Simulation summary

1. CoIn$_2$SiO$_6$ (space group R3): CHGNet 0.3.0 (machine-learned potential) V/N 11 Å3/atom
2. Ba$_2$GaO$_3$Br (space group P4/nmm): MACE-MPA-0 (machine-learned potential) (remark: doubtful: the cell is unstable against strain in DFT) elastic tensor component C$_{44}$ 6.12 GPa, isotropic Poisson ratio (VRH) 0.220, v$_L$ (polycrystal) 2.950 km/s, speed of sound (shear waves, polycrystal) 1.766 km/s, Θ$_D$ (elastic) 211.5 K
3. KRb5Ag2Br4 (space group C2/m), -2.25% uniaxial strain along [100]: DFT-HSE06 theoretical minimum direct energy gap 2.280 eV, E$_{strain}$ 0.756 meV atom⁻¹, σ$_{uniaxial}$ (tensile > 0) -0.240 GPa
4. monoclinic ScOF (space group P21/c): DFT (LDA) average electron effective mass 2.44 mₑ